Simulation summary

1. tetragonal Zn<sub>2</sub>SSe in P-4m2: DFT (PBEsol) formation energy -0.74 eV/atom
2. LaNaS2 in R3m: DFT (PBEsol) formation energy -1.80 eV/atom
3. Ti4NiPt3Ge4 in P-43m: MS2 (remark: doubtful: it includes the strain energy of another functional's geometry) formation energy -0.83 eV/atom
4. Zr2Al3Ge in Pmm2: N12 formation energy -0.46 eV/atom
5. tetragonal BaZnBiF in P4/nmm: DFT (PBEsol) formation energy -1.71 eV/atom
6. orthorhombic SrPb<sub>4</sub>SeS<sub>4</sub> in Imm2: DFT (r2SCAN) formation energy -1.04 eV/atom
7. In3GaS6 in R3: MACE-MPA-0 (machine-learned potential) formation energy -0.50 eV/atom
8. SnHfF6 in Fm-3m: DFT (PBEsol) formation energy -3.23 eV/atom
9. tetragonal Rb<sub>2</sub>CdO<sub>2</sub> in I4/mmm: mBEEF formation energy -1.26 eV/atom
10. Y2Pt2Ni in Immm: PET-OMat-S (machine-learned potential) formation energy -0.96 eV/atom
11. rhombohedral HfZrMoN<sub>2</sub> in R3m: MS0 formation energy -1.13 eV/atom
12. Cd5S2Te3 in Imm2: hybrid DFT (HSE06) formation energy -0.64 eV/atom
13. tetragonal CoNiCd<sub>2</sub> in P4/mmm: DFT-LDA (remark: doubtful: it includes the strain energy of another functional's geometry) formation energy 0.26 eV/atom
14. ZrIrGe in P-6m2: vdW-DF-cx formation energy -0.86 eV/atom
15. Mg2SeTe in P3m1: hybrid DFT (HSE06) (remark: doubtful: it includes the strain energy of another functional's geometry) formation energy -1.20 eV/atom
16. monoclinic HfSeTe in C2/m: r2SCAN+rVV10 formation energy -1.26 eV/atom
17. tetragonal BeCdGeTe<sub>4</sub> in I-4: WC formation energy -0.19 eV/atom
18. Sn2Si3Ge3 in Pm: hybrid DFT (HSE06) formation energy 0.09 eV/atom
19. rhombohedral MgCd<sub>2</sub>ZnO<sub>4</sub> in R3m: MACE-MPA-0 (machine-learned potential) formation energy -1.61 eV/atom
20. MgCd6O7 in Imm2: DFT-LDA formation energy -1.31 eV/atom
21. trigonal SnGePb in P3m1: PET-OMat-S (machine-learned potential) formation energy 0.20 eV/atom
22. WC-type ZrSe in P-6m2: DFT (PBEsol) formation energy -1.48 eV/atom
23. rhombohedral Ag<sub>2</sub>Ni<sub>3</sub>In in R-3m: DFT (PBEsol) formation energy 0.11 eV/atom
24. Cs4ClBr3 in Pm-3m: hybrid DFT (HSE06) formation energy -1.99 eV/atom